Q: What does DFT-r2SCAN give for the H-H pair (H_i–H_i) in cubic GaP (ground-state configuration in each charge state) (remark: not checked against measurements)?
A: The V_rel (q = 0) is 6.1 Å3, the (dE_f/dε_∥)_min over orientations, (001) biaxial strain, tension positive, q = 0 is -48 meV/%, the maximum dE_f/dε over defect orientations for biaxial tensile strain in the (001) plane, charge state 0 is -34 meV/%, the strain sensitivity of the defect formation energy under [110] uniaxial tensile stress, signed minimum over orientations (q = 0) is -23 meV/% and the highest slope of formation energy vs. tensile strain among defect orientations, uniaxial stress along [110], charge 0 is -16 meV/%.

Q: What does RPBE give for Pt at the Ti position (Pt_Ti) in rock-salt TiC [Fm-3m] (remark: not checked against measurements)?
A: The relaxation volume is 1.2 Å3, the dE_f/dε for biaxial strain in the (001) plane, tension positive is -27 meV/% and the dE_f/dε (uniaxial stress ∥ [100], tensile ε > 0) is -11 meV/%.

Task: estimate the r2SCAN (VASP) result for As on Au's site at the coherent twin boundary on (111) in Au [Fm-3m].
Answer: V_rel (far from the fault) 1.9 Å3

Q: What does DFT-r2SCAN give for Cl at the O position (Cl_O) in monoclinic ZrO2 (ground-state configuration in each charge state) (remark: not checked against measurements)?
A: The relaxation volume at charge -1, Fermi level at the top of the valence band is 6.9 Å3, the relaxation volume of the defect with charge -1, electron chemical potential at the CBM is 6.8 Å3, the strain derivative of the defect formation energy, dE_f/dε, for biaxial tension in the (001) plane, q = -1, EF at the VBM is -279 meV/% and the formation energy strain slope, uniaxial tension ∥ [100], q = -1, EF − E_VBM = 0 is -60 meV/%.

Task: estimate the DFT-r2SCAN result for W at the Al position (W_Al) in AlRh [Pm-3m].
Answer: relaxation volume in a 216-site supercell 7.1 Å3, minimum interatomic distance between the defect atom and Rh 2.59 Å and Q_Bader(W), defect atom 0.99 e

Task: estimate the DD-r2SCAN result for Co at the Al position (Co_Al) in cubic AlAs (ground-state configuration in each charge state) (remark: not checked against measurements).
Answer: relaxation volume at charge -1, Fermi level at the top of the valence band -0.7 Å3, relaxation volume of the defect with charge -1, electron chemical potential at the CBM 2.2 Å3, strain derivative of the defect formation energy, dE_f/dε, for biaxial tension in the (001) plane, q = -1, EF at the VBM 4 meV/% and formation energy strain slope, uniaxial tension ∥ [110], q = -1, EF − E_VBM = 0 2 meV/%

Q: What does DD-r2SCAN give for the vacancy-vacancy pair (Va_Zn–Va_Zn) in zinc-blende ZnS [F-43m] (ground-state configuration in each charge state) (remark: not checked against measurements)?
A: The relaxation volume at charge -2, Fermi level at the top of the valence band is -9.6 Å3, the relaxation volume of the defect with charge -2, electron chemical potential at the CBM is -29.4 Å3, the biaxial strain coefficient of the defect formation energy ((001) plane, tensile positive), lowest value over all orientations, charge state -2, Fermi energy at the valence-band edge is 6 meV/%, the (dE_f/dε_∥)_max over orientations, (001) biaxial strain, tension positive, q = -2, EF = E_VBM is 103 meV/%, the strain sensitivity of the defect formation energy under [110] uniaxial tensile stress, signed minimum over orientations (q = -2, Fermi level at VBM) is 0 meV/% and the maximum strain derivative of the defect formation energy over orientations, uniaxial tension along [110], charge state -2, Fermi level at the VBM is 85 meV/%.

Q: What does DFT-r2SCAN give for Mg at the Al position (Mg_Al) in ZrAl3 [I4/mmm] (Al on 4c sites, Al3Zr prototype (D0_23))?
A: The relaxation volume in a 200-site supercell is 4.9 Å3, the minimum interatomic distance between the defect atom and Al is 2.85 Å and the Q_Bader(Mg), defect atom is 1.49 e.

Task: estimate the DFT-r2SCAN result for B on C's site next to B on Si's site in 3C-SiC [F-43m] (in its lowest form at each charge) (remark: not checked against measurements).
Answer: relaxation volume at charge -1, Fermi level at the top of the valence band -1.0 Å3, relaxation volume of the defect with charge -1, electron chemical potential at the CBM -0.6 Å3, strain derivative of the defect formation energy, dE_f/dε, for biaxial tension in the (001) plane, q = -1, EF at the VBM 20 meV/%, strain sensitivity of the defect formation energy under [110] uniaxial tensile stress, signed minimum over orientations (q = -1, Fermi level at VBM) 4 meV/% and maximum strain derivative of the defect formation energy over orientations, uniaxial tension along [110], charge state -1, Fermi level at the VBM 17 meV/%

Task: estimate the DFT-r2SCAN result for Ni at the In position (Ni_In) in c-In2O3 (ground-state configuration in each charge state) (remark: not checked against measurements).
Answer: relaxation volume at charge +1, Fermi level at the top of the valence band -12.1 Å3, relaxation volume of the defect with charge +1, electron chemical potential at the CBM -6.7 Å3, strain derivative of the defect formation energy, dE_f/dε, for biaxial tension in the (001) plane, q = +1, EF at the VBM 128 meV/%, strain sensitivity of the defect formation energy under [110] uniaxial tensile stress, signed minimum over orientations (q = +1, Fermi level at VBM) 29 meV/% and maximum strain derivative of the defect formation energy over orientations, uniaxial tension along [110], charge state +1, Fermi level at the VBM 58 meV/%

Q: What does DD-r2SCAN give for the O-Al pair (O_C–Al_C) in C [Fd-3m] (ground-state configuration in each charge state)?
A: The V_rel (q = 0) is 11.6 Å3, the (dE_f/dε_∥)_min over orientations, (001) biaxial strain, tension positive, q = 0 is -670 meV/%, the maximum dE_f/dε over defect orientations for biaxial tensile strain in the (001) plane, charge state 0 is -485 meV/%, the strain sensitivity of the defect formation energy under [110] uniaxial tensile stress, signed minimum over orientations (q = 0) is -431 meV/% and the highest slope of formation energy vs. tensile strain among defect orientations, uniaxial stress along [110], charge 0 is -233 meV/%.

Q: What does DFT-r2SCAN give for Se on a lattice site (Se_Si) in diamond cubic Si (ground-state configuration in each charge state)?
A: The V_rel (q = 0) is 4.2 Å3, the rate of change of formation energy with (001) in-plane biaxial tensile strain at charge 0 is -32 meV/% and the strain derivative of the defect formation energy under uniaxial tension along [110], charge state 0 is -15 meV/%.